Calculated properties

We ran r2SCAN+rVV10 on SnY4S2 in No. 63 and found that its reflectance (450 nm) is 39 %, its reflectance (550 nm) is 38 %, its reflectance (633 nm) is 40 % and its reflectance (650 nm) is 40 %. When Mn3VHf2 in No. 166 is calculated with r²SCAN, the reflectance (450 nm) is 56 %, the reflectance (550 nm) is 55 %, the reflectance (633 nm) is 52 % and the reflectance (650 nm) is 53 %. When NiCoTa4 in No. 124 is calculated with r²SCAN, the reflectance (450 nm) is 54 %, the reflectance (550 nm) is 57 %, the reflectance (633 nm) is 59 % and the reflectance (650 nm) is 60 %. We ran r²SCAN on Ba2Ir3CuSn4 in P-4m2 and found that its reflectance (450 nm) is 42 %, its reflectance (550 nm) is 56 %, its reflectance (633 nm) is 55 % and its reflectance (650 nm) is 55 %. We ran r²SCAN on ZnAmPO in No. 166 and found that its reflectance (450 nm) is 29 %, its reflectance (550 nm) is 23 %, its reflectance (633 nm) is 24 % and its reflectance (650 nm) is 23 %. We ran r²SCAN on Ga3Au3Pd in No. 12 and found that its reflectance (450 nm) is 61 %, its reflectance (550 nm) is 65 %, its reflectance (633 nm) is 66 % and its reflectance (650 nm) is 67 %. We ran r²SCAN on InRu4Sc3 in No. 166 and found that its reflectance (450 nm) is 43 %, its reflectance (550 nm) is 40 %, its reflectance (633 nm) is 35 % and its reflectance (650 nm) is 38 %. When AgPd2IrSc4 in No. 166 is calculated with r²SCAN, the reflectance (450 nm) is 28 %, the reflectance (550 nm) is 50 %, the reflectance (633 nm) is 51 % and the reflectance (650 nm) is 52 %. When InCuPd2 in No. 123 is calculated with r²SCAN, the reflectance (450 nm) is 56 %, the reflectance (550 nm) is 61 %, the reflectance (633 nm) is 63 % and the reflectance (650 nm) is 63 %. We ran r²SCAN on Al4PtRu2Ni in No. 166 and found that its reflectance (450 nm) is 42 %, its reflectance (550 nm) is 47 %, its reflectance (633 nm) is 49 % and its reflectance (650 nm) is 49 %. When CoMn3Ti4 in No. 47 is calculated with r²SCAN, the reflectance (450 nm) is 47 %, the reflectance (550 nm) is 48 %, the reflectance (633 nm) is 50 % and the reflectance (650 nm) is 50 %. When PdIrCa4 in No. 15 is calculated with r²SCAN, the reflectance (450 nm) is 40 %, the reflectance (550 nm) is 49 %, the reflectance (633 nm) is 52 % and the reflectance (650 nm) is 52 %.